Calculated properties

Task: estimate the DFT (r2SCAN) result for Cs2In5Ni3 (space group R-3m).
Answer: calculated band gap 0.00 eV